DFT results

## LiCaN (Pna21), temperature: 300
Boltzmann equation in PET-MAD, on a structure that the potential relaxed and DFT didn't results
average lattice thermal conductivity at 300 K from the Boltzmann transport equation with a machine-learned potential: 2.28 W/m·K
maximum directional lattice thermal conductivity κ$_{lat}$ at T = 300 K (BTE with MLIP force constants): 2.73 W/m·K
LTC in the most thermally resistive direction at 300 K from the phonon Boltzmann equation with MLIP force constants: 1.84 W/m·K
κ$_L$,max/κ$_L$,min at 300 K (MLIP, BTE): 1.48
orientation-averaged phonon thermal conductivity at 300 K excluding phonon-isotope scattering (BTE with MLIP force constants): 2.29 W/m·K
average phonon linewidth as a percentage of frequency at 300 K from a BTE calculation with a machine learning potential (MLP): 3.92 %

## rhombohedral MgAlAsSe (R3m)
DFT-HSE06 results
theoretical band gap E$_g$: 2.74 eV

## Nb3Mo2ReAl2 (C2)
DFT-r2SCAN results
B$_0$: 213 GPa

## Pt2ThS4 (I41/a)
Meep, on r2SCAN with the gap of HSE06 results
polarization extinction ratio (PER) of the wire grid at 248 nm: 46.6 dB
optical transmission through the wire-grid polarizer (WGP) at 248 nm: 41 %

## monoclinic InGa$_3$N$_4$ (Cm)
derived from AMSET without the carriers' screening of phonons (r2SCAN's bands fitted to HSE06's, with spin-orbit coupling), and from the phonons' Boltzmann equation (r2SCAN) results
peak p-type ZT at 600 K with the lattice thermal conductivity scaled from 300 K: 0.020

## trigonal LiGaTe$_2$ (P$\bar{3}$m1)
r2SCAN+rVV10 results
heat of formation: -0.59 eV per atom

## tetragonal SrGeAs$_2$ (I$\bar{4}$2d)
HSE06+D3 results
theoretical minimum direct energy gap: 1.15 eV
theoretical electronic band gap E$_g$ with SOC included: 0.57 eV
density ρ: 5.13 g/cm^3
energy relative to the most stable decomposition products: 80 meV/atom

## rhombohedral BaSrO$_2$ (R$\bar{3}$m), wavelength: 248, thickness: 2000, diameter: 80, bias: 5, gap: HSE06, bands: semilocal
AMSET (on r2SCAN's bands) results
electron mobility in the photodiode: 31.3 cm²/Vs
hole drift mobility in the photodiode: 4.2 cm²/Vs

## orthorhombic SiTe (Cmc2$_1$)
HSE06, on the structure from r2SCAN+D4 results
electronic contribution to the relative permittivity at the HSE06 level: 9.44

## (110) orthorhombic Ti$_2$WB$_4$ surface (Imm2)
DFT-r2SCAN results
surface formation energy: 3.32 J/m²

## (103) tetragonal MgAl$_2$GeN$_4$ surface (I$\bar{4}$2m)
DFT-r2SCAN results
surface formation energy: 2.61 J/m²

## Ca3MgO (Pm-3m), (100) surface
DFT-r2SCAN results
surface formation energy: 0.60 J/m²

## hexagonal GeSb2Te4 (R-3m)
r2SCAN+rVV10 results
heat of formation: -0.10 eV per atom
experimental value: formation enthalpy -79.14 kJ/mol, or -0.1172 eV/atom (layered tetradymite-like, 298 K, silver-saturated, extrapolated from 455-505 K, EMF of galvanic cells)

## marcasite-type RuP$_2$ (Pnnm)
DFT-HSE06 results
theoretical band gap E$_g$: 1.06 eV
experimental value: optical gap 0.8 eV (300 K, direct)

## monoclinic CuNOF$_4$ (Cc)
HSEsol results
heat of formation: -1.02 eV per atom

## GaAsSe (R-3m)
r2SCAN+rVV10 results
rigidity modulus: 18 GPa
Young's modulus: 45 GPa

## rhombohedral ZnAlSbTe (R3m)
Boltzmann equation in r2SCAN+rVV10 results
off-diagonal fraction κ$_{OD}$/κ$_L$ at 300 K (BTE, r2SCAN): 0.28 %
ratio of largest to smallest principal lattice thermal conductivity at 300 K from the phonon Boltzmann equation at the r²SCAN level: 1.08
worst-direction phonon thermal conductivity k$_{ph}$ at 300 K (Boltzmann transport, r2SCAN): 15.71 W/m·K
average phonon broadening relative to mode frequency at 300 K from the BTE with the r2SCAN functional: 0.66 %
κ$_l$,avg (300 K, phonon BTE, r2SCAN): 16.50 W/m·K

## RbRe2O6 (Fd-3m)
DFT-r2SCAN results
maximum atomic magnetic moment μ$_{max}$: 0.69 μB
magnetisation μ$_{0M}$: 0.26 T
abs(P(E$_F$)): 92 %
energy advantage of parallel spin alignment over the best alternative arrangement: 40 meV per magnetic atom

## Sc3SeS3 (I4132)
DFT-r2SCAN results
rms Fermi velocity: 3.70 10⁵ m/s
plasma frequency ω$_p$ along a: 2.53 eV
ω$_p$ (E ∥ b): 2.53 eV
ħω_p,c: 2.53 eV

## K2Cd2W2Te4Br3Cl3 (P-3)
DFT-HSE06 results
theoretical minimum direct energy gap: 1.40 eV

## U2V2C3 (C2/m)
r2SCAN, for the best-conducting or the mean polarisation results
remark: above a zero of ε1 at 0.82 eV that is too damped to count
lowest plasmon energy (best-conducting or mean polarization): 17.46 eV

## orthorhombic MgSi$_2$O$_5$ (Cmme)
DFT-r2SCAN results
optical dielectric constant calculated with r2SCAN: 2.19

## As2S3 (P-3m1), temperature: 600, bands: hse06, doping: 21
r2SCAN's bands fitted to HSE06's (with spin-orbit coupling) results
band gap E$_g$ used in the calculation (HSE06 including spin–orbit interaction, overlap counted as negative): 1.28 eV

## tetragonal PaNiC$_2$ (P4/nmm)
r2SCAN, quasi-harmonic to first order results
mean linear thermal expansion coefficient at 300 K from r2SCAN: 7.8 10⁻⁶/K
r2SCAN average linear TEC in the range 300–1000 K: 8.8 10⁻⁶/K
mode-averaged Grüneisen parameter at 300 K calculated with the r²SCAN functional: 1.94
isochoric temperature derivative of pressure at 300 K from r2SCAN: 5.48 MPa/K

## B2AsP (Pna21)
G0W0 with spin-orbit coupling results
theoretical band gap E$_g$: 1.98 eV

## monoclinic Be$_2$PN$_3$ (Cc)
DFT-r2SCAN results
heat of formation: -1.17 eV per atom

## orthorhombic Mg$_5$Ga$_6$O$_{14}$ (Pmma)
DFT-HSE06 results
theoretical band gap E$_g$: 3.90 eV

## ZrTi2B4C (R-3m)
DFT-r2SCAN results
net magnetic moment μ: 0.00 μB per atom

## orthorhombic NaGe$_3$N$_4$ (Pbca)
Meep, on r2SCAN+rVV10 with the gap of HSE06 results
polarization extinction ratio (PER) of the wire grid at 193 nm: 34.0 dB
optical transmission through the wire-grid polarizer (WGP) at 193 nm: 23 %

## PdAg3H (P4/mmm)
DFT-r2SCAN results
cell volume per atom: 14.1 Å³/atom

## rhombohedral Li$_2$HfNbIrPtGa$_2$ (R3m)
DFT-r2SCAN results
B$_0$: 164 GPa

## orthorhombic SnAs (Pnnm)
r2SCAN+rVV10 results
net magnetic moment μ: 0.00 μB per atom